When Ni3B in Cmcm is calculated with SevenNet-l3i5 (machine-learned potential) (remark: without LO-TO splitting), the top zone-centre optical mode is 574 cm⁻¹.
We ran DFT-PBEsol on cubic SnInAg in F4̄3m, No. 216 (remark: without LO-TO splitting) and found that its top zone-centre optical mode is 129 cm⁻¹.